{"compound": "dissociation of adsorbed HCHO into adsorbed HCO and H on CO-precovered Ru(0001) (9.8 CO per nm²)", "system": "simulation cell of 1.02 nm² in the surface plane", "method": "RPBE//rev-vdW-DF2", "remark": "not checked against measurements", "reaction energy (each species adsorbed separately) [eV]": -0.14}
{"compound": "amorphous In-Zn oxide (In:Zn = 2:1)", "system": "O atom (bonded to 1 In and 3 Zn at 1.92 to 2.10 Å), defect-free, quenched sample 3", "method": "LAK on r²SCAN geometries", "remark": "such values missed their lab check; a learned potential made the glass", "quadrupole coupling C_Q of ¹⁷O [MHz]": 2.25}
{"compound": "single Si atom on free-standing nanoporous graphene (one hexagon of six C atoms removed, 6 pore-edge atoms substituted by O)", "method": "HSE06-D3(BJ) on r²SCAN+rVV10 geometries", "remark": "barely checked against measurements", "binding energy (at its deepest site, against the free atom, positive if bound) [eV]": 2.78}
{"compound": "otherwise unpassivated Si(001)-(2×1)", "system": "reaction F* + H* → HF(g) (recombinative desorption) at facing atoms of two dimer rows (Si-F and Si-H), 2.36 nm² slab cell", "method": "HSE06-D3(BJ)//r²SCAN+rVV10", "remark": "not checked against measurements; a state with two lone dangling bonds may have a lower, spin-polarized form", "reaction energy (to the separated products) [eV]": 2.63, "reaction energy (to the adsorbed products, before desorption) [eV]": 2.29, "desorption energy of the gaseous product [eV]": 0.34}
{"compound": "hydroxyl-terminated wurtzite ZnO(0001) with bridging OH at a surface density of 5.6 nm⁻²", "system": "surface Zn atom (bonded to 4 O; 1.2 Å below the adsorbate-free surface's top heavy atom) beside intact adsorbed pyridine, adsorbed at an areal density of 0.92/nm²", "method": "HSE06 ΔSCF on r²SCAN+rVV10 geometries", "remark": "the slab has an unscreened polarization field; the slab's own field lowers the top's lines by roughly 0.2 eV against the substrate's; a bond of the surface opens", "core-level Zn 2p3/2 binding-energy shift (relative to the substrate's own line) [eV]": 0.47}
{"compound": "addition VOCl3(g) + BCl3(g) → V(BCl2O)Cl4(g)", "method": "PBE0-D3(BJ)//ωB97X-D3(BJ)", "remark": "not checked against measurements", "transition-state enthalpy at 298 K (relative to the separated reactants, singlet path, step 1 of 2) [kJ/mol]": 45.0}
{"compound": "added Au atom in a-Cu50Zr50", "system": "initially placed in the largest voids and relaxed, averaged over sites", "method": "r²SCAN", "remark": "a learned potential made the glass", "Bader charge of Au (at the easiest hop's saddle) [e]": -1.74, "Bader volume of Au (at the easiest hop's saddle) [Å³]": 25.8, "magnetic moment of Au (at the easiest hop's saddle) [μB]": 0, "distance from Au to its nearest atom (at the easiest hop's saddle) [Å]": 2.57}
{"compound": "clean TiN(100)", "system": "C atom (bonded to 3 H and N; one of 2 alike) of intact adsorbed SiH3(NMe2), adsorbed at an areal density of 0.86/nm²", "method": "r²SCAN ΔSCF on r²SCAN+rVV10 geometries", "remark": "not checked against measurements", "initial-state part of the C 1s shift (relative to C bonded to 3 H and N in gaseous SiH3(NMe2), after adding the adsorbate-free surface's work function) [eV]": -0.09}